Computed values

bixbyite In2O3, gold atom occupying an indium lattice site (Au(In)), indium site having 6 oxygen neighbours, mean distance 2.18 Å, excess of spin-up over spin-down worth 0 μB at charge +2 and 1 μB at charge +1 | HSE06 (remark: one charge is never the lowest (negative U); such energies were too low in their lab check) | vertical absorption energy for exciting an electron from the defect at charge +1 to the conduction band 2.46 eV
ordered Hf0.5Zr0.5O2 in Pc, native oxygen interstitial (O(i)), net magnetization 1 μB (q = +1), 0 μB (q = 0) | DD-r2SCAN (remark: one charge is never the lowest (negative U); the host also self-traps holes; such values missed their lab check) | vertical valence-band-to-defect transition energy, initial charge +1 2.50 eV
monoclinic HfO2 in P2_1/c, pair made of an yttrium atom occupying a hafnium lattice site and hydrogen in an interstitial position (Y(Hf)–H(i)), net magnetization 0 μB (q = 0), 1 μB (q = -1) | HSE06 (remark: one charge is never the lowest (negative U); such energies were too low in their lab check) | vertical absorption energy for exciting an electron from the defect at charge -1 to the conduction band 1.14 eV